DFT results

crystal	space group	system	functional	result
B2 SiRu	-	-1.6% equibiaxial strain in (001)	PBEsol	average volume per atom 12.0 Å3/atom
Nb$_4$Ti$_4$C$_5$	Cm, no. 8	-	PBE	DOS near E$_F$ (about ±0.4 eV) 0.473 states/eV per atom
Pb4ZrO6	R-3c	on the lattice of Ba4ZrO6	PBEsol	average nearest-neighbor distance ⟨d$_{NN}$⟩ 2.310 Å; average distance from the Pb site to the atoms in its nearest-neighbour shell 2.838 Å
CuPt-ordered GaP$_{0.5}$As$_{0.5}$	-	-	PBE	frequency of the lowest Γ-point optical mode (negative values denote imaginary frequencies) 69.04 cm⁻¹